First-principles data

fluorinated (-111)-oriented surface of monoclinic-phase HfO<sub>2</sub> with fluorine at 18.3 atoms per square nanometre, one impact of a neutral 25 eV Ar atom, incident along the normal, aimed at a point 0.1 Å from the highest atom, which is F, on a line that passes 0.08 Å from F 1.8 Å above the top and 0.69 Å from Hf at the top, slab at 0 K by RPBE on r2SCAN geometries (remark: not checked against measurements; one trajectory, not a mean) => lasting energy change (of the relaxed slab and whatever left it, at rest, over the untouched slab and the free projectile) -0.29 eV
fluorine-terminated silicon (100) in the 2×1 reconstruction (one F at each end of every dimer), one impact of a neutral 25 eV Ar atom, incident along the normal, aimed at a point 0.1 Å from the highest atom, which is F, on a line that passes 0.11 Å from F 1.5 Å above the top and 0.60 Å from Si at the top, slab at 0 K by PBEsol on r2SCAN geometries (remark: not checked against measurements; one trajectory, not a mean) => lasting energy change (of the relaxed slab and whatever left it, at rest, over the untouched slab and the free projectile) 2.77 eV